We ran r2SCAN+D3(BJ) on the Vac<sub>In</sub><sup>0</sup> defect in CaIn<sub>2</sub>Bi (P4/mmm) (supercell of 32 atoms) and found that its density of states within about 0.4 eV of the Fermi energy is 0.417 states/eV per atom.
When a 2D sheet of Hf<sub>2</sub>Zr<sub>2</sub>TiSe<sub>10</sub> (Cm) (2-layer stack) is calculated with optPBE-vdW, the ionization energy is 5.6 eV.
When a TiMo<sub>3</sub>(010) slab (Immm) (film thickness 8.8 Å) is calculated with hybrid DFT (HSE06), the computed electronic band gap is 0.0 eV.
We ran DFT (r2SCAN) on the Vac<sub>K</sub><sup>0</sup> defect in KH<sub>8</sub>N<sub>3</sub> (C222<sub>1</sub>) (supercell of 48 atoms) and found that its net spin magnetization integrated over the cell is 1 μB and its max. atomic spin moment m<sub>s</sub> is 0.096 μB.
When a neutral Te interstitial in CdZn4Te5 (I-4) (30-atom cell) is calculated with hybrid DFT (HSE06), the computed widest gap in the density of states around E<sub>F</sub> is 1.861 eV and the computed occupied-unoccupied gap is 1.861 eV.
When a Bi<sub>3</sub>AsTe<sub>3</sub>(010) slab (P2<sub>1</sub>/m) (film thickness 10.8 Å) is calculated with BLYP (remark: doubtful: it includes the strain energy of another functional's geometry), the surface energy σ is 0.2 J/m^2.
We ran DFT (PBEsol) on Mn<sub>3</sub>Fe<sub>3</sub>PtCo (P4mm) (remark: doubtful) and found that its net magnetic moment μ is 0.7 Bohr magnetons per atom.
When the Ca<sub>i</sub><sup>0</sup> defect in CaCoGa<sub>4</sub> (P2<sub>1</sub>/m) (24-atom supercell, referenced to the pure elements) is calculated with r2SCAN+rVV10 (remark: doubtful: it includes the strain energy of another functional's geometry), the E<sub>form</sub> is 1.2 eV.
We ran hybrid DFT (HSE06) on BaSr<sub>2</sub>Zr<sub>2</sub>PbO<sub>9</sub> (P3m1) (remark: doubtful: the cell and its end members may not have kept one structure) and found that its ΔE<sub>mix</sub> vs. P-3m1 Ba<sub>3</sub>Zr<sub>2</sub>PbO<sub>9</sub> and P-3m1 Sr<sub>3</sub>Zr<sub>2</sub>PbO<sub>9</sub> is 0.371 meV per atom.
We ran DFT (r2SCAN) on Nb substituting for Zr in ZrIrPt2 (P4/mmm) (1 in 8) and found that its unit-cell edge length a is 3.961 Å, its unit-cell parameter c is 4.047 Å, its mean dopant-site bond length (CN = 12) is 2.788 Å and its atomic volume change ΔΩ/Ω<sub>0</sub> is -0.446 %.
We ran hybrid DFT (HSE06) on the Hf<sub>Zn</sub><sup>0</sup> defect in HfPt<sub>9</sub>Zn<sub>2</sub> (P4/mmm) (24-atom supercell, referenced to the pure elements) (remark: doubtful: it includes the strain energy of another functional's geometry) and found that its E<sub>form</sub> is -3.4 eV.
We ran DFT (PBEsol) on the Ga<sub>Zn</sub> defect in Sr<sub>2</sub>ZnIn<sub>2</sub> (C2/m) (on 1 of 6 sublattice sites) and found that its density of states within about 0.4 eV of the Fermi energy is 0.641 states/eV per atom.
We ran hybrid DFT (HSE06) on a pyroxene SrCoGe<sub>2</sub>O<sub>6</sub>(001) slab (film thickness 10.5 Å) and found that its ionization energy is 6.2 eV.
When NiGeO<sub>3</sub> (R-3) is calculated with DFT (PBEsol) (remark: doubtful), the hole effective mass (harmonic mean over directions) is 5.072 m0.
When the In<sub>Sc</sub><sup>0</sup> defect (site 2 of 2) in Sc<sub>3</sub>InAl<sub>2</sub>N<sub>6</sub> (C2/m) (supercell of 36 atoms) is calculated with DFT (r2SCAN), the average outward breathing displacement of the defect's nearest neighbours is 0.041 Å and the maximum host-atom displacement Δr<sub>max</sub> is 0.061 Å.
When MgScPt (P-62m) is calculated with DFT (PBEsol), the compression modulus is 103 GPa.
We ran SG4 on the Cd<sub>Au</sub> defect (site 1 of 2) in La<sub>2</sub>Au<sub>3</sub>Ag (Fmmm) (on 1 of 18 sublattice sites) (remark: doubtful: it includes the strain energy of another functional's geometry) and found that its substitution energy is 0.4 eV.
We ran hybrid DFT (HSE06) on CuIn2Bi2 (C2/c) (remark: doubtful) and found that its density of states within about 0.4 eV of the Fermi energy is 0.327 states/eV per atom.
When ordered Sn<sub>0.6</sub>Si<sub>0.4</sub> (Cm) is calculated with r2SCAN+SOC, the density of states within about 0.4 eV of the Fermi energy is 0.123 states/eV per atom.
When an AuCrTe<sub>2</sub>(10-10) slab (R-3m) (film thickness 10.3 Å) is calculated with hybrid DFT (HSE06), the max. atomic spin moment m<sub>s</sub> is 3.981 μB.
We ran DFT (PBEsol) on Ge substituting for Si in PuRu2Si2 (I4/mmm) (1 in 10) and found that its substitution energy is 0.6 eV.
When a neutral La-on-Ca antisite in CaLaSe2 (I41/amd) (32-atom cell, from the pure elements) is calculated with SG4 (remark: doubtful: it includes the strain energy of another functional's geometry), the E<sub>form</sub> is -0.3 eV.
We ran hybrid DFT (HSE06) on the Ga<sub>Ge</sub> defect in CdGeO<sub>3</sub> perovskite (on 1 of 8 sublattice sites) (remark: doubtful: the moment doesn't fit the electron count, so bands are partly filled on this k-mesh) and found that its computed widest gap in the density of states around E<sub>F</sub> is 2.935 eV, its computed occupied-unoccupied gap is 0.000 eV, its net spin magnetization integrated over the cell is 0.500 μB and its max. atomic spin moment m<sub>s</sub> is 0.048 μB.
We ran hybrid DFT (HSE06) on an InGa<sub>4</sub>As<sub>3</sub>Sb<sub>2</sub>(11-20) slab (R3m) (film thickness 4.2 Å) and found that its computed electronic band gap is 1.9 eV.
We ran DFT (r2SCAN) on a TaNb<sub>2</sub>Al(110) slab (P4/mmm) (film thickness 7.2 Å) and found that its density of states within about 0.2 eV of the Fermi energy is 1.101 states/eV per atom.
We ran hybrid DFT (HSE06) on AgCoF<sub>4</sub> (Cmmm) (remark: not the ground state) and found that its heat of formation is -1.9 eV/atom.
When the N<sub>O</sub> defect (site 5 of 5) in NaTePO<sub>5</sub> (P-1) (on 1 of 20 sublattice sites) is calculated with DFT (r2SCAN), the substitution energy is 4.7 eV.
We ran HSE12 on Ba<sub>2</sub>P (Cmce) and found that its density of states within about 0.4 eV of the Fermi energy is 0.380 states/eV per atom.
When the Va<sub>W</sub><sup>0</sup> defect (next to 8 W) in VW<sub>3</sub> (Fm-3m) (supercell of 32 atoms) is calculated with DFT (PBEsol), the density of states within about 0.4 eV of the Fermi energy is 0.590 states/eV per atom.
We ran GAM on Ag<sub>4</sub>Cu (P4/nmm) and found that its density of states within about 0.2 eV of the Fermi energy is 0.279 states/eV per atom.
When a TiPt(110) slab (P4/mmm) (film thickness 13.8 Å) is calculated with MEAM (force field), the surface energy σ is 2.9 J/m^2.
We ran DFT (r2SCAN) on Sr<sub>4</sub>AuGa (P4/mmm) and found that its heat of formation is -0.4 eV/atom.